{"formula": "rhombohedral AgScTe2", "sg": "R3m, #160", "case": "(11-20)-oriented surface, slab thickness = 6.3 Å", "xc": "DFT-PBEsol", "E_surf [J m-2]": 0.45}
{"formula": "orthorhombic MoSTe", "sg": "Pmmn, #59", "case": "nanosheet, 2-layer slab", "xc": "MS-PBEl", "electron affinity χ [eV]": 3.90}